crystal, symmetry, system, theory, electron affinity χ [eV]
AgBaP, "P63/mmc, hexagonal", "(11-20) facet, 4.4 Å thick film", DFT (PBEsol), 2.40